Calculated properties

RPBE on rescaled r2SCAN geometries gives a free-standing [100] nanowire (d = 1.21 nm) of tetragonal NbP (space group I4_1md) (one 24-atom Nb12P12 unit per period, alternative magnetic configuration with atomic moments totaling 0.14 μB, the largest 0.83 μB) (remark: functionals differ widely on its moments) an energy per 24-atom cell above the magnetic state with local moments of up to 0.62 μB totaling 0.85 μB of 0.007 eV.